Simulation summary

compound, symmetry, functional, Drude plasma energy (along c) [eV], "resistivity times mean free path, ρλ (mean over directions) [10⁻¹⁶ Ω m²]", "resistivity times mean free path, ρλ (in the basal plane) [10⁻¹⁶ Ω m²]", "resistivity times mean free path, ρλ (along c) [10⁻¹⁶ Ω m²]"
RuCoNi, I4mm, DFT (PBEsol), 5.119, 5.214, 4.498, 7.648